{"formula": "MgO", "sg": "Fm-3m", "case": "Ge on Mg's site, net spin 0 μB at charge +2 and 1 μB at charge +1", "xc": "HISS", "remark": "one charge is never the lowest (negative U); from an extrapolated curve; such barriers missed their lab check, and real ones can be far lower", "electron capture barrier E_b (classical, CCD, initial charge state q = +2) [eV]": 0.01, "Marcus-theory energy barrier to electron capture, initial charge +2 [eV]": 0.00, "ΔE_b for h⁺ capture (Marcus), initial charge state +1 [eV]": 1.06}
{"formula": "BN", "sg": "F-43m", "case": "Ca on B's site next to a vacancy of B, in the lowest form on its migration path", "xc": "HSE06", "remark": "not checked against measurements", "P_min (q = -4, E_F at VBM), lowest principal value of the elastic dipole tensor P_ij (P > 0 for expansion) [eV]": 28.1, "middle of the three eigenvalues of the elastic dipole P, charge state q = -4, Fermi level pinned at the VBM, P > 0 for expansion [eV]": 58.3, "largest principal value of the elastic dipole tensor in charge state -4 with the Fermi level at the VBM (positive for lattice expansion) [eV]": 65.3}
{"formula": "an O vacancy with added H and F near the interface of Si4O5N2 on Si(001)", "case": "0.3 Å into the amorphous Si4O5N2 from interface 1", "xc": "r2SCAN", "remark": "one site in one model; its depth differs with its charge; not checked against measurements", "reaction energy for passivation exchanging atoms with gas-phase H2 and F2, Fermi level at mid-gap of Si, exothermic negative [eV]": -4.78, "passivation reaction energy (negative if exothermic) from HF (Fermi level at mid-gap of Si) [eV]": -1.97}
{"formula": "amorphous In-Zn oxide (In:Zn = 1:2)", "case": "O atom (bonded to 2 In and 2 Zn; 3.70 Å from the defect) at interstitial H (charge +1; as a hydroxyl; nearest metals Zn at 2.4 Å, Zn at 2.4 Å, Zn at 2.5 Å, Zn at 2.6 Å and In at 2.8 Å)", "xc": "LAK on r2SCAN geometries", "remark": "such values missed their lab check; a learned potential made the glass", "¹⁷O quadrupolar coupling constant C_Q [MHz]": -3.12}
{"formula": "R-3c α-Ga2O3 with 1.56% W_Ga (W concentration 6.5×10²⁰ cm⁻³)", "case": "regularly spaced neutral dopants, constrained to the pristine r2SCAN cell, no SO coupling", "xc": "TASK on r2SCAN geometries", "remark": "not checked against measurements", "computed W d in-gap level position (majority spin, mean) relative to the valence band maximum [eV]": 3.80, "computed E_min(W d, majority spin, gap) − E_VBM [eV]": 3.77, "computed upper edge of the majority-spin tungsten d level in the band gap above the valence-band maximum [eV]": 3.87, "occupation of the in-gap W d level in the majority-spin channel [%]": 100, "share on W of the majority-spin W d level in the gap [%]": 79}
{"formula": "CoSi2", "sg": "Fm-3m", "case": "added Pt atom, having taken the site of one Co, which it pushed off", "xc": "RPBE", "remark": "not checked against measurements; a lower pair with a displaced host atom isn't counted; probably only metastable against splitting into two defects", "E_f − E_f,min for Pt sites, Co-rich limit bounded by zero native defect formation energy [eV]": 0.20, "E_f − E_f,min for Pt sites, Si-rich limit bounded by zero native defect formation energy [eV]": 1.11, "formation energy relative to the most stable Pt site, at the midpoint of the chemical potential range [eV]": 0.65}
{"formula": "In-Ga-Zn oxide (amorphous, 1:4:1 metal atomic ratio)", "case": "In atom (neighbours O at 2.03, 2.12, 2.12, 2.25 and 2.31 Å; nearest metal Ga at 2.99 Å; 2.46 Å from the defect) at an O vacancy (charge +2; the missing O was bonded to 3 In and 1 Ga; nearest metals In at 2.4 Å, In at 2.5 Å, In at 2.5 Å, Ga at 2.5 Å and Ga at 3.2 Å)", "xc": "r2SCAN", "remark": "not checked against measurements; a learned potential made the glass; includes a lasting rearrangement of the glass; without the cell's charged background, about 0.2 eV higher per unit of positive charge; with the core hole its sign may differ", "initial-state In 1s core-level shift (CLS) from the mean In binding energy in the defect-free film [eV]": 0.19, "In 1s BE shift (initial state only, same atom, defective minus pristine) [eV]": -0.24}
{"formula": "baddeleyite (zirconium dioxide)", "case": "Ti_Zr center, charge -1, spin 1/2, about C1 symmetry, nucleus: O with 2 Zr at 2.04 to 2.06 Å and 1 Ti at 2.06 Å, 2.06 Å from the atom with the most spin", "xc": "r2SCAN on HSE06 geometries", "remark": "in a test radical the isotropic part was over 25% off the all-electron value", "¹⁷O A_iso [MHz]": 2.79, "anisotropic ¹⁷O hyperfine coupling constant b (A∥ = a + 2b) [MHz]": -1.20}
{"formula": "vapor-phase conversion of YCl3 and Al(C2H5)3 into Y(C2H5)Cl2 and Al(C2H5)2Cl by exchange of ligands", "xc": "PBE0-D3(BJ)//ωB97X-D3(BJ)", "remark": "not checked against measurements", "enthalpy change of the reaction at 298 K [kJ/mol]": 47.4}
{"formula": "4H-silicon carbide", "sg": "P63mc", "case": "B_Si-B_C, 4H polytype, charge 0, Cs symmetry, local vibrational mode: the highest of 2, mostly of atoms other than the defect's B and B, in a phonon gap", "xc": "r2SCAN", "remark": "its lab check passed, but had no case like this", "vibrational isotope shift Δν in the harmonic approximation with both B atoms of the complex changed from ¹¹B to ¹⁰B [cm-1]": 1.3}
{"formula": "In-Ga-Zn oxide (amorphous, 2:3:1 metal atomic ratio)", "case": "Ga atom (bonded to 5 O; 3.88 Å from the defect) at interstitial H (charge -1; as H on metal; nearest metals Ga at 1.7 Å, Zn at 1.7 Å, Ga at 2.5 Å, In at 3.5 Å and In at 3.6 Å)", "xc": "r2SCAN", "remark": "such values missed their lab check; a learned potential made the glass; usually not the lowest form at this charge; includes a lasting rearrangement of the glass", "⁷¹Ga quadrupole coupling constant (C_Q) [MHz]": 23.9, "electric field gradient asymmetry parameter": 0.53}
{"formula": "gaseous Zn(acac)2", "case": "name: bis(acetylacetonato)zinc", "xc": "binary-encounter-Bethe (BEB) theory on G0W0 levels//ωB97X-D3(BJ)", "remark": "not checked against measurements", "Maxwellian-averaged ionization rate coefficient at an electron temperature of 2 eV [m³/s]": 8.2e-16, "Maxwellian-averaged ionization rate coefficient at an electron temperature of 3 eV [m³/s]": 6.1e-15, "Maxwellian-averaged ionization rate coefficient at an electron temperature of 5 eV [m³/s]": 3.9e-14, "Maxwellian-averaged ionization rate coefficient at an electron temperature of 10 eV [m³/s]": 2.1e-13}